DFT results

Zn₂SnSe₄ (I4̄, #82), at 1.5 GPa | OFR2 | volume 24.1 Å3/atom
Sr₂MgCrO₆ (I4/m, #87) | PET-OMAD-S (machine-learned potential) | volume 11.3 Å3/atom